Calculated properties

Formula	Space group	Case	Theory	Remark	Result
potassium hydrosulfide (KHS)	Pmc2₁, #26	(110) surface plane, thickness t = 4.1 Å	DFT-LDA	-	valence band maximum below the vacuum level 4.47 eV
TaMo₃Ge₇Si	Pm, #6	neutral Mo-on-Ge antisite (MoGe) (next to 4 Ge, 3 Mo and 1 Ta), 24-atom supercell, elemental reference states	DFT (PBEsol)	-	defect formation enthalpy ΔH_f 2.31 eV
(010)-oriented BaPt₂AsSb surface	P2₁/m, #11	thickness t = 6.9 Å	MVS	doubtful: the cell's symmetry or starting geometry may have kept it from a lower structure	density of states N(E) averaged over approximately E_F ± 0.2 eV 0.573 states/eV per atom
Sn₄BiAs₂	C2/m, #12	-	r2SCAN meta-GGA	-	density of states N(E) averaged over approximately E_F ± 0.4 eV 0.344 states/eV per atom
Cr3Ir	Pm-3n	Bi substituting for Ir, 1 in 8	HSE06 hybrid DFT	-	density of states N(E) averaged over approximately E_F ± 0.4 eV 0.784 states/eV per atom
A15 Ta₃Au	-	Cu substituting for Au (CuAu), 1 out of 8	DFT (PBEsol)	-	density of states N(E) averaged over approximately E_F ± 0.4 eV 1.072 states/eV per atom
Sr6Y3CdAg5	Cmmm	close pair	r2SCAN meta-GGA	-	shortest Cd···Cd pair distance d_min 2.905 Å
Ba₃AlSn₂O₉	P3̄m1, #164	neutral Ba-site vacancy (VBa) (site 1 of 2), 30-atom supercell, elemental reference states	r2SCAN meta-GGA	-	defect formation enthalpy ΔH_f 10.33 eV